Simulation summary

gaseous Ru(CO)3(OH2), name: aquatricarbonylruthenium; ωB97M-V//ωB97X-D3(BJ); ΔE for cation relaxation from the neutral equilibrium structure: -0.97 eV; anion total energy change from the neutral's equilibrium geometry to its own (a weakly bound complex of fragments): -0.62 eV
AsGa, vacancy–B defect pair (V_Ga–B_Ga), charge -3; r²SCAN; q_Bader(As) for one atom 1.0 Å from the defect center: -0.39 e; average Bader charge of 3 As atoms 2.9 Å from the defect center: -0.53 e; q_Bader(As) for one atom 3.0 Å from the defect center: -0.51 e; average Bader charge of 2 Ga atoms 3.2 Å from the defect center: 0.63 e; average Bader charge of 2 Ga atoms 3.3 Å from the defect center: 0.62 e; average Bader charge of 2 As atoms 4.0 Å from the defect center: -0.53 e
a-SiO2 with OH coverage of 4.1 nm⁻², C atom (in C7H11HfN; bonded to H, 2 C and Hf; one of 5 alike) of the adsorbed product of the step O-H* + O-Hf(C5H5)(NMe2)2* → (O)2Hf(C5H5)(NMe2)* + HNMe2 (earlier: HfCp(NMe2)3 binds at O-H and loses NMe2 as HNMe2), coverage 0.69 per nm²; r2SCAN+rVV10 (remark: one small patch, and a learned potential made the glass; the surface is metastable, as it has a lower form; the product may have lower forms); C-H bond distance: 1.08 Å; C–C bond length: 1.42 Å; C-Hf bond distance: 2.51 Å; vertical position with respect to the top non-H surface atom prior to adsorption: 2.9 Å
Ru(0001) (clean surface), reaction Hf(NEtMe)4 → Hf(NEtMe)3* + NEtMe* (Hf(NEtMe)4 = tetrakis(ethylmethylamido)hafnium) at a full inhibitor layer of pyridine (bound by pyridine → pyridine*; 2.5 per nm²), 1.57 nm² cell, gas at 10 Pa; transition-state theory on rev-vdW-DF2//r2SCAN+rVV10 (remark: not checked against measurements; an unconfirmed saddle; the inhibitors move aside, over an unknown barrier; the product can fall back, so it assumes a further step that takes 1 s; with estimated vibrations); log10 of the net rate per site in s⁻¹ at 150 °C, ignoring competing reactions: -12.7; log10 of the net rate per site in s⁻¹ at 250 °C, ignoring competing reactions: -13.6; log10 of the net rate per site in s⁻¹ at 350 °C, ignoring competing reactions: -14.7
a-In–Ga–Zn–O with cation ratio In:Ga:Zn = 10:1:1, O atom (bonded to 4 In; to 3 In without the defect; 3.68 Å from the defect) at interstitial H (charge +1; as a hydroxyl; nearest metals In at 2.7 Å, In at 2.7 Å, In at 2.8 Å, In at 2.8 Å and In at 2.9 Å); r²SCAN (remark: such values missed their lab check; a learned potential made the glass); ¹⁷O quadrupole coupling constant (C_Q): 1.51 MHz; η_Q: 0.86
wurtzite-structure Al0.67Sc0.33N containing 2.08 at.% magnesium and 2.08 at.% hafnium relative to total cations, stress-free, one quasi-random Al30Sc16HfMgN48 cell; r2SCAN+rVV10 (remark: this method missed its lab check); thickness coupling coefficient kt²: 22.5 %
monoclinic HfO2 (P2_1/c, No. 14), substitutional Y impurity at the Hf site, charge -1, no free-carrier scattering, 1e20 defects/cm³, averaged over directions; r2SCAN + T-matrix and Boltzmann transport (remark: this method missed its lab check on dopants that give free carriers; the defect's scattering is probably a little low; the host's anharmonic force constants fit less well than usual); phonon thermal conductivity degradation (T = 300 K): 6.4 %; added lattice thermal resistivity Δ(1/κ_L) at 300 K: 5.2 m K/kW
GaInO4Zn (R3m, No. 160), substitutional B impurity at the In site; r2SCAN with HSE06 band edges (remark: the carriers may be the host's own; a charge may not be stable; a further charge may be stable); highest stable charge state: 2 e
SiH4 adsorbed on a (111) iridium surface already carrying 3.1 acetylacetonate groups per square nanometer, 1.61 nm² cell, acac: acetylacetonate; rev-vdW-DF2 (remark: a pose with a barely broken bond is lower; an adsorbed state may be short-lived; it may split as it lands; the layer has a lower arrangement that the search missed; the search may have missed a lower arrangement of the layer); Bader charge on the adsorbate (net): 0.01 e; change in surface work function after adsorption: 0.05 eV; largest harmonic frequency of the adsorbed species: 2200 cm-1
reaction Al(Me-amd)(C2H5)2* → Al(Me-amd)(C2H5)* + C2H5* on Al-terminated θ-CuAl2(001), Me-amd: N,N'-dimethylacetamidinate; RPBE//rev-vdW-DF2 (remark: this method puts whole depositions too far uphill); reaction energy at infinite separation of the adsorbed species: -0.45 eV
the gas-phase dissociative electron attachment e⁻ + AlBr3(OMe2) → AlBr2(OMe2)⁻ + Br; B2GP-PLYP-D3(BJ)//ωB97X-D3(BJ) (remark: not checked against measurements); thermochemical onset at 0 K: 2.95 eV
aqueous equilibrium [MnF3(H2O)3]⁻ ⇌ [MnF3(OH)]²⁻ + 2 H2O + H⁺; PBE0-D3(BJ)/SMD//B3LYP-D4 with no outer waters and a literature proton hydration energy (remark: the same calculation in ωB97M-V/SMD missed its lab check; the method's mean absolute error on like measurements is 4.1 log units); −log K_a at 25 °C: 11.8
NiCl2(10-14) slab, reaction Ni(PEt3)2* + 2 Cl* → Ni vacancy + NiCl2(PEt3)2(g) at a top Ni atom (originally bonded to 5 Cl), 1.44 nm² cell; r2SCAN+rVV10 (remark: not checked against measurements; another spin state is close in energy); desorption energy of the etching product: 1.95 eV
monoclinic O2Zr, Ti in an interstitial position; HSE; nearest-neighbour Ti–O distance, charge state -2: 2.04 Å
a-Si3N4 with 4.3 NH2/nm² and 4.3 NH/nm², reaction N-H* + MoCl5 → N-MoCl4* + HCl at a full inhibitor layer of pivalic acid (bound by tBuCOOH + NH2* → C5H9O2* + NH3; 3.4 per nm²), less one molecule per cell,, 1.16 nm² cell, gas at 10 Pa; transition-state theory on rev-vdW-DF2//r2SCAN+rVV10 (remark: not checked against measurements; from a constrained structure, not a true saddle; its edge-sharing tetrahedra may be unusually reactive; one patch of a glass that a learned potential made; the slab has a lower form; the true top may be higher; with estimated vibrations); log10 of the net rate per site in s⁻¹ at 250 °C, ignoring competing reactions: 0.9; log10 of the net rate per site in s⁻¹ at 400 °C, ignoring competing reactions: 1.0; log10 of the net rate per site in s⁻¹ at 550 °C, ignoring competing reactions: 0.8
rutile-phase TiO2, (100) film strained 50% of the way to the lattice of WO2, space group Pnnm, the ideal rutile cell's axes; DFT-LDA (remark: not checked against measurements; undoped rutile TiO2 comes out much too soft); ionic contribution to the polarization based on formal charges: 0.0 μC cm⁻²